Co$_{3}$Ge$_{2}$Mn$_{3}$ (No. 38)
functional: DFT (PBE)
ΔE$_{f}$: -0.07 eV/atom

4H-Ag (No. 194), initial symmetry P63/mmc
functional: DFT (PBEsol)
remark: doubtful
mean Fermi speed: 13.53 10⁵ m/s
energy relative to fcc: 0.090 meV per atom

Al$_{2}$AsGa$_{4}$P$_{5}$ (No. 25)
functional: DFT (r2SCAN)
directionally averaged hole effective mass (harmonic mean): 0.260 m_e

AlInO3 (R3c), at 5 GPa
functional: DFT (PBE)
a: 5.162 Å
c-axis lattice parameter: 13.31 Å
theoretical density: 6.154 g/cm^3
mean nearest-neighbour (NN) spacing: 1.936 Å
shortest O–neighbor distance in the first coordination shell: 1.892 Å
distance from oxygen to the furthest atom in its first coordination sphere: 2.302 Å

CGePb$_{2}$ (No. 156)
functional: PBEsol+D3
near-Fermi-level density of states (DOS, window half-width ≈ 0.2 eV): 0.421 states/eV per atom

Ta$_{2}$Zr (No. 139), under uniaxial strain of -3% in the [001] direction
functional: DFT-LDA
average volume per atom: 18.4 Å³ per atom

GeMnO$_{3}$ ilmenite
functional: DFT (PBEsol)
remark: not the ground state
theoretical density: 5.587 g/cm^3
mean nearest-neighbour (NN) spacing: 1.924 Å
a: 5.038 Å
c-axis lattice parameter: 14.24 Å
average distance from the Ge site to its 6 nearest neighbors: 1.920 Å
experiment: a = 5.013 Å (ilmenite, high-pressure phase); GeMnO3 (orthopyroxene (enstatite type), Pbca): density 4.777 g/cm³ (X-ray lattice constants)

CaCd$_{2}$F$_{8}$Zn (No. 71)
functional: DFT (PBEsol)
theoretical density: 4.603 g/cm^3
mean nearest-neighbour (NN) spacing: 2.118 Å
a: 6.830 Å
b: 7.109 Å
c-axis lattice parameter: 7.167 Å
average distance from the Ca site to its 6 nearest neighbors: 2.244 Å